crystal	space group	case	method	result
scandium selenide (Sc5Se6)	C2/m, no. 12	-	r2SCAN meta-GGA	smallest principal value of ħω_p 3.52 eV; principal plasma energy ratio ħω_p,mid/ħω_p,max 0.85; solar absorption efficiency of a flat surface 59 %; luminous transmittance in daylight (10 nm film) 82 %; −Re(ε)/Im(ε) at a wavelength of 633 nm 0.00; reflectivity at 633 nm 9 %
radium gallium nitride (Ra3GaN3)	Cmcm, no. 63	-	HSE06 hybrid DFT	computed direct gap Eg^dir 1.00 eV; computed Eg (with SOC) 0.91 eV
Hg3Be4Te7	C2	-	r2SCAN meta-GGA	average volume per atom 27.3 Å³ per atom
LaPSe3	P2_1/m, no. 11	-	r2SCANh	formation enthalpy -1.27 eV/atom
ZnMoO2	P42/mmc	-	r2SCAN+U	bulk modulus 137 GPa
HfTa3C2N2	P4/mmm	-	GGA-PBEsol	bulk modulus 332 GPa
ordered Mg0.125Cd0.875Te	F-43m, no. 216	-	r2SCAN+rVV10	frequency of the softest optical mode at the Brillouin-zone center 27 cm^-1; phonon ω_max 256 cm^-1
PtAs2	Pa-3	-	Boltzmann transport at a constant relaxation time (r2SCAN's bands fitted to HSE06's, with spin-orbit coupling)	power factor S²σ at optimal electron doping at 600 K for a relaxation time of 10 fs 23.8 μW/(cm K²); (S²σ)_max for electron doping along the highest-PF axis (CRTA, τ = 10 fs, T = 600 K) 23.8 μW/(cm K²); maximum p-type power factor at 600 K (τ = 10 fs) 75.6 μW/(cm K²); peak thermoelectric power factor (PF) for holes along the most favourable axis at 600 K with a constant relaxation time of 10 fs 75.6 μW/(cm K²); electron conductivity effective mass at n = 10²¹ cm⁻³ and 600 K 0.43 m_0; CRTA Seebeck coefficient α at an n-type doping level of 10²¹ cm⁻³ and 600 K -74 μV/K
Mg2Pd2GeTe	P-4m2, no. 115	-	r2SCAN+rVV10	bulk modulus 89 GPa
MgGe3Se4	R3m, no. 160	-	r2SCAN+rVV10	net magnetization 0.00 μB/atom
ordered Hg0.5Cd0.5Te	Cmmm, no. 65	start: HSE06	G0W0@HSE06 with spin-orbit coupling	energy margin of the topological classification (G0W0) 0.76 eV; signed inversion gap at the G0W0 level (negative when bands are inverted) 0.76 eV
Ca2Al3O6	I-43m	gap: G0W0	G0W0@r2SCAN	computed G0W0 direct quasiparticle gap 2.71 eV